Simulation summary

Task: estimate the r2SCAN0 result for TiWO5 in Pm.
Answer: theoretical VBM–CBM gap 3.4 eV

Q: What does PBEsol give for Li3SbO4 in I4/mmm (+0.8% isotropic strain within the (001) plane)?
A: The theoretical VBM–CBM gap is 1.8 eV.

Q: What does HSE06@PBE give for Pb2MgMoO6 in I4/m (-1% isotropic strain within the (001) plane)?
A: The theoretical VBM–CBM gap is 2.9 eV.

Q: What does optB88-vdW give for Ba3C in P63/mcm?
A: The theoretical VBM–CBM gap is 0.0 eV.

Experiment gives unstrained SiO2 (quartz, P3121) a band gap of 9.0 eV (approximate).
Q: What does HSE06@PBE give for coesite (SiO2) (-4.5% isotropic strain within the (001) plane)?
A: The theoretical VBM–CBM gap is 7.9 eV.

Task: estimate the GW (G0W0@PBE) result for ordered Ga0.5Al1.5S3 in R3.
Answer: theoretical VBM–CBM gap 2.8 eV

As measured, unstrained BaTiO3 (tetragonal, P4mm) has a band gap of 3.2 eV.
Q: What does GLLB-SC give for tetragonal BaTiO3 in P4mm (-1% uniaxial strain along [100])?
A: The theoretical VBM–CBM gap is 3.8 eV.

Q: What does LDA give for ordered In0.75Ga0.25Sb in P-43m?
A: The theoretical VBM–CBM gap is 0.0 eV.

Task: estimate the vdW-DF-C09 result for ordered WS0.5Se1.5 in P3m1 ([1-100] axis strained uniaxially by -1%).
Answer: theoretical VBM–CBM gap 0.8 eV

Q: What does PBEsol give for ErScC4 in Pmmm?
A: The theoretical VBM–CBM gap is 0.0 eV.

When unstrained ZnO (phase not stated) is measured, the band gap is 3.2 eV (near room temperature).
Task: estimate the GW (G0W0@PBE) result for rock-salt ZnO in Fm-3m (-1% biaxial strain in the (001) plane).
Answer: theoretical VBM–CBM gap 2.1 eV

Q: What does PBEsol give for Zn2HfSiO6 in R3?
A: The theoretical VBM–CBM gap is 3.4 eV.

Q: What does PBE give for BeHg3O4 in I-42m?
A: The theoretical VBM–CBM gap is 0.0 eV.

Task: estimate the r2SCAN result for ordered Cd0.2Hg0.8S in Imm2 (remark: doubtful: the gap is so narrow that the bands may be crossed or inverted).
Answer: theoretical VBM–CBM gap 0.1 eV

Q: What does HSE06@PBE give for α-Ge3N4?
A: The theoretical VBM–CBM gap is 3.4 eV.

Task: estimate the r2SCAN result for Pt2GeSi in P21/m (+0.5% biaxial strain in the (001) plane).
Answer: theoretical VBM–CBM gap 0.0 eV

Q: What does revTPSS give for NbWMo2 in P2/m (-1% isotropic strain within the (001) plane)?
A: The theoretical VBM–CBM gap is 0.0 eV.

Q: What does HSE06 give for ordered NiS0.5Se0.5 in P-4m2?
A: The theoretical VBM–CBM gap is 0.0 eV.

Q: What does HSE06 give for MnGeO3 ilmenite (P = 5 GPa)?
A: The theoretical VBM–CBM gap is 3.7 eV.

Task: estimate the PBE0 result for W2SeTe3 in P3m1 (+2.4% uniaxial strain along [11-20]).
Answer: theoretical VBM–CBM gap 1.7 eV

Q: What does LDA give for Ir2PtPdSi4 in Pm (in the Ir2PtCoSi4 lattice)?
A: The theoretical VBM–CBM gap is 0.0 eV.

Task: estimate the HSEsol result for GeZr2O6 in C222.
Answer: theoretical VBM–CBM gap 6.1 eV

Q: What does PBE give for ScInBN3 in P-3m1?
A: The theoretical VBM–CBM gap is 0.0 eV.

Q: What does revPBE give for GaBP2 in P-4m2?
A: The theoretical VBM–CBM gap is 0.5 eV.

Task: estimate the r2SCAN result for ordered Zr0.75Ti0.25S2 in Pmm2.
Answer: theoretical VBM–CBM gap 1.2 eV

Task: estimate the HSE06+D3(BJ) result for CuAsBr4 in C2/m.
Answer: theoretical VBM–CBM gap 1.4 eV

Q: What does PBE give for PdFe in P-6m2?
A: The theoretical VBM–CBM gap is 0.0 eV.

Q: What does HSE06 give for HgZnSSe in P3m1?
A: The theoretical VBM–CBM gap is 0.8 eV.

Task: estimate the LDA result for WMoSi2C4 in P3m1.
Answer: theoretical VBM–CBM gap 0.0 eV

Experiment gives CdS (sphalerite, F-43m) at ambient pressure a band gap of 2.42 eV (298 K).
Q: What does PBEsol give for zinc-blende CdS in F-43m (P = 6 GPa)?
A: The theoretical VBM–CBM gap is 1.2 eV.

Task: estimate the HSE06@PBE result for K4ZnP2 in R-3m (+1% biaxial strain in the (0001) plane, other dimensions held).
Answer: theoretical VBM–CBM gap 1.5 eV

Task: estimate the LDA result for ordered W0.5Mo0.5N in Pmm2 (+1.5% isotropic strain within the (010) plane).
Answer: theoretical VBM–CBM gap 0.0 eV